Crystal, System, Method, Remark, "Lower bound on the uptake rate on Cu(111) relative to that on SiO2 at 150 °C, as log10", "Lower bound on the uptake rate on Cu(111) relative to that on SiO2 at 250 °C, as log10", "Lower bound on the uptake rate on Cu(111) relative to that on SiO2 at 350 °C, as log10", Upper limit of the log10 uptake-rate ratio Cu(111)/SiO2 at 150 °C, Upper limit of the log10 uptake-rate ratio Cu(111)/SiO2 at 250 °C, Upper limit of the log10 uptake-rate ratio Cu(111)/SiO2 at 350 °C
clean Cu(111) vs. amorphous SiO2 with 4.1 OH/nm², "initial uptake of RuO4 after the inhibitor trimethoxy(phenyl)silane (100 Pa; a full layer wherever it stays), precursor at 10 Pa", transition-state theory on r2SCAN+rVV10 (no better than guessing on published processes), "this method missed its lab check on sticking probabilities; first steps on ideal surfaces, not a film's selectivity; one patch of a glass that a learned potential made; the limits are for a further step that takes 1 s or no time; the slab has a lower form; this approach missed its lab check on selectivity; uptake on Cu(111) may be too high", 11.3, 10.0, 9.1, 23.4, 22.0, 21.1